| Compound | System | Functional | Remark | Binding energy to a neighbouring Cu vacancy (positive if they attract) [eV] | Barrier to hop into a neighbouring Cu vacancy [eV] |
|---|---|---|---|---|---|
| amorphous Cu₅₀Ta₅₀ with one Cu atom replaced by Hf | sample mean, one value per site | RPBE on r2SCAN geometries | not checked against measurements; a learned potential made the glass; only 1 site gave a value; sites were chosen for an easy hop of the host's atom | 0.10 | 0.48 |